[r2SCAN meta-GGA] NiIrSb (P63/mmc): net moment = 0.00 μB per atom
[r2SCAN meta-GGA] Hf3SnO8 (Pmmm): net moment = 0.00 μB per atom
[r²SCAN+U] MgAl2TiO6 (R3): net moment = 0.00 μB per atom
[r2SCAN meta-GGA] PbCl2-type CaF2: net moment = 0.00 μB per atom